Task: estimate the r2SCAN result for CaTlO6I in P312, no. 149 (remark: without LO-TO splitting).
Answer: maximum zone-center phonon frequency (no LO-TO splitting) 692 cm-1

Task: estimate the PBEsol result for RbKHgTe in F-43m, no. 216.
Answer: total (electronic + ionic) dielectric constant 14